First-principles data

Formula, Space group, Theory, Remark, Formation energy from the elements [eV/atom], experiment
orthorhombic Ag3Cl2Br, Immm, SCAN, doubtful: it includes the strain energy of another functional's geometry, -0.6, -
hexagonal tin monotelluride, P6_3/mmc, optB88-vdW, -, -0.3, SnTe (Fm-3m): formation enthalpy -60.7 kJ/mol (298 K)
hexagonal CeIr5, P6/mmm, r2SCAN, -, -0.4, -
PbCdSe2, R3m, LDA, -, -0.4, -
rhombohedral Ge2SSe, R-3m, RPBE, doubtful: it includes the strain energy of another functional's geometry, -0.1, -
tetragonal AgNaHI, P4mm, PBE, -, -0.1, -
orthorhombic ReMo3S8, Imm2, PBE+D3(BJ), -, -0.9, -
monoclinic InAl2AsBi2, Cm, r2SCAN+D4, -, -0.1, -
rhombohedral Hf3W2N5, R-3m, PBEsol, -, -1.2, -
tetragonal Ni5Zn4Ga, P4/m, PBEsol, doubtful: it includes the strain energy of another functional's geometry, -0.3, -
tetragonal LuBiAl2O6, P4/mmm, PBE, doubtful: it includes the strain energy of another functional's geometry, -2.5, -
Bi2NiAlO6, R3, PBEsol, -, -1.6, -
cubic BaCd3O4, Pm-3m, PBEsol, doubtful: it includes the strain energy of another functional's geometry, -1.2, -
tetragonal BaSnHf2O6, P4/mmm, vdW-DF-cx, doubtful: it includes the strain energy of another functional's geometry, -3.2, -
cubic WMn, Pm-3m, PBE, doubtful, 0.1, -
orthorhombic lead zirconate titanate 50/50, Amm2, PBEsol, -, -2.5, -